Simulation summary

Within r²SCAN, Al₈C₃N₄ (R-3m) is found to have a single-axis rms displacement u_rms (Al, 0 K) of 0.044 Å, a single-axis rms displacement u_rms (C, 0 K) of 0.050 Å and a single-axis rms displacement u_rms (N, 0 K) of 0.050 Å.
Ba2ErSbO6 (Fm-3m) was studied in r²SCAN, where its single-axis rms displacement u_rms (Ba, 0 K) equals 0.036 Å, its single-axis rms displacement u_rms (Er, 0 K) equals 0.028 Å, its single-axis rms displacement u_rms (Sb, 0 K) equals 0.027 Å and its single-axis rms displacement u_rms (O, 0 K) equals 0.061 Å.
scandium bromide (R-3) was studied in r2SCAN+rVV10, where its single-axis rms displacement u_rms (Sc, 0 K) equals 0.051 Å and its single-axis rms displacement u_rms (Br, 0 K) equals 0.051 Å.
Cu₂ZnSiTe₂S₂ (Fmm2) was studied in r²SCAN, where its single-axis rms displacement u_rms (Cu, 0 K) equals 0.053 Å, its single-axis rms displacement u_rms (Zn, 0 K) equals 0.051 Å, its single-axis rms displacement u_rms (Si, 0 K) equals 0.049 Å, its single-axis rms displacement u_rms (Te, 0 K) equals 0.038 Å and its single-axis rms displacement u_rms (S, 0 K) equals 0.051 Å.
Mg₄AgZn (I422) was studied in r²SCAN, where its single-axis rms displacement u_rms (Mg, 0 K) equals 0.066 Å, its single-axis rms displacement u_rms (Ag, 0 K) equals 0.043 Å and its single-axis rms displacement u_rms (Zn, 0 K) equals 0.049 Å.
Within r²SCAN, Hf₃ZrO₈ (I-42m) is found to have a single-axis rms displacement u_rms (Hf, 0 K) of 0.029 Å, a single-axis rms displacement u_rms (Zr, 0 K) of 0.033 Å and a single-axis rms displacement u_rms (O, 0 K) of 0.055 Å.
Nb₁₀Ga₆C (P-31m) was studied in r²SCAN, where its single-axis rms displacement u_rms (Nb, 0 K) equals 0.034 Å, its single-axis rms displacement u_rms (Ga, 0 K) equals 0.038 Å and its single-axis rms displacement u_rms (C, 0 K) equals 0.055 Å.
Ta₉VO₂₅ (I-4) was studied in r²SCAN, where its single-axis rms displacement u_rms (Ta, 0 K) equals 0.027 Å, its single-axis rms displacement u_rms (V, 0 K) equals 0.037 Å and its single-axis rms displacement u_rms (O, 0 K) equals 0.059 Å.
Within r²SCAN, Sr₂BiInO₆ (P2₁/c) is found to have a single-axis rms displacement u_rms (Sr, 0 K) of 0.041 Å, a single-axis rms displacement u_rms (Bi, 0 K) of 0.026 Å, a single-axis rms displacement u_rms (In, 0 K) of 0.032 Å and a single-axis rms displacement u_rms (O, 0 K) of 0.061 Å.
ludwigite-type Ni₅SnO₄(BO₃)₂ (Pnma) was studied in r2SCAN+U, where its single-axis rms displacement u_rms (Ni, 0 K) equals 0.038 Å, its single-axis rms displacement u_rms (Sn, 0 K) equals 0.030 Å, its single-axis rms displacement u_rms (B, 0 K) equals 0.050 Å and its single-axis rms displacement u_rms (O, 0 K) equals 0.052 Å.
Zn₂Sn₂AsP₃ (C2) was studied in r²SCAN, where its single-axis rms displacement u_rms (Zn, 0 K) equals 0.047 Å, its single-axis rms displacement u_rms (Sn, 0 K) equals 0.038 Å, its single-axis rms displacement u_rms (As, 0 K) equals 0.041 Å and its single-axis rms displacement u_rms (P, 0 K) equals 0.049 Å.
Sr2TcO4 (I4/mmm) was studied in r²SCAN, where its single-axis rms displacement u_rms (Sr, 0 K) equals 0.040 Å, its single-axis rms displacement u_rms (Tc, 0 K) equals 0.029 Å and its single-axis rms displacement u_rms (O, 0 K) equals 0.060 Å.